Computed values

| Formula | Space group | Case | Functional | Result |
|---|---|---|---|---|
| InGaAlAs3 | P3m1 | (11-20) surface, 8.2 Å film | DFT-LDA | theoretical band gap 1.10 eV |
| ThPb | R-3m | (11-20) slab, slab thickness = 5.2 Å | r2SCAN meta-GGA | density of states within about 0.2 eV of the Fermi level 0.891 states/eV per atom |
| matlockite PbFCl | - | (100) slab, slab thickness = 6.0 Å | DFT-LDA | ionization energy 6.30 eV |
| SnSi2Ge3 | Pmn21 | (100) surface, 6.2 Å film, hydrogen-capped | DFT (PBE) | electron affinity 3.34 eV |